## SiH₄ on an initially clean, non-crystalline InGaZnO₄ surface, coverage 0.86 per nm², intact
r2SCAN+rVV10 results
remark: not checked against measurements; one small patch, and a learned potential made the glass; at best metastable, as a reacted form is lower in r2SCAN+rVV10
adsorption energy (negative if bound): -0.62 eV